## Ta3GeO8 (No. 121)
MACE-MPA-0 (machine-learned potential) results
volume: 11.6 Å³/atom

## Al3PAsSb (P3m1)
PBEsol results
volume: 24.4 Å³/atom